Computed values

crystal & symmetry & case & method & remark & result \\
\hline
InAlSb2 & P-4m2 & -1% biaxial strain in the (110) plane & PBE & - & hole mass (harmonic mean over directions) 0.090 m_e \\
Al$_{2}$B$_{3}$N$_{3}$P$_{2}$ & Cm & - & SevenNet-0 (machine-learned potential) & without LO-TO splitting & highest zone-center phonon frequency 970 cm⁻¹ \\
CaSnO$_{2}$S & P4/mmm & - & SevenNet-0 (machine-learned potential) & - & shear modulus (Hill average) 57.58 GPa; Young's modulus (Hill average) 146.4 GPa; elastic constant C11 256.0 GPa; elastic constant C12 74.69 GPa; elastic constant C13 41.07 GPa; elastic constant C33 165.2 GPa \\
PtSi$_{5}$C$_{5}$Sn & P3m1 & [1$\bar{1}$00] axis strained uniaxially by +1.6% & PBE & - & density of states within about 0.4 eV of the Fermi level 0.114 states/eV per atom \\
Fe$_{2}$CoPd & P4/mmm & - & PBEsol & without LO-TO splitting & highest zone-center phonon frequency 264 cm⁻¹ \\
ZrVSe$_{4}$ & Pc & +1.6% (001) biaxial strain & PBEsol & - & net magnetic moment 0.17 μB per atom \\
Na$_{6}$Cl$_{5}$Br & Cmmm & -1% (010) biaxial strain & r2SCAN & - & calculated band gap 5.66 eV \\
YSc$_{2}$In$_{3}$N$_{6}$ & C2/m & +1.6% strain along [010], no Poisson relaxation & PBEsol & - & energy relative to the unstrained cell 2.767 meV/atom; uniaxial stress, positive in tension 4.660 GPa \\